r²SCAN predicts that NiC₄N₆ [P4₂/mnm] has a relative change in magnetic moment per unit volumetric strain, (dM/M)/(dV/V) of 0.00 and a K of 26.5 GPa.
r2SCAN+U predicts that Ba₂Fe₃HP₆O₂₂ [P1̄] has a relative change in magnetic moment per unit volumetric strain, (dM/M)/(dV/V) of 0.00 and a K of 69.7 GPa.